{"formula": "tellurium impurity at the CSL Σ5 (310)[001] symmetric tilt boundary in fcc copper", "case": "most stable solute configuration, Γ = 1/0.81 atoms/nm²", "xc": "r²SCAN", "distance from the Te solute to the nearest Cu atom [angstrom]": 2.69, "Bader charge of the Te solute [e]": -0.09, "V_Voronoi of the Te solute [Å3]": 15.5}